First-principles data

Task: estimate the mTASK result for a neutral indium monovacancy (site 1 of 5) in In5AlNP5 (Cm, no. 8) (calculated in a cell of 24 atoms) (remark: doubtful: the moment doesn't fit the electron count, so bands are partly filled on this k-mesh).
Answer: net spin moment of the cell 2.666 μB and largest spin moment on one atom 0.712 μB

Q: What does r²SCAN+D3(BJ)-ATM give for yttrium on the calcium site in β-CaB2H8 (P42/m, no. 84) (site fraction 1/4)?
A: The net spin moment of the cell is 1 μB and the largest spin moment on one atom is 0.226 μB.

Q: What does DFT (r2SCAN) give for Cu substituting for Mn in H2MnSeO5 (C2/c) (1 in 4) (remark: not the ground state)?
A: The net spin moment of the cell is 16 μB and the largest spin moment on one atom is 4.364 μB.

Q: What does MS-B86bl give for Cu substituting for Hg in Hg2ZnS3 (C2) (1 in 8)?
A: The net spin moment of the cell is 0.999 μB and the largest spin moment on one atom is 0.380 μB.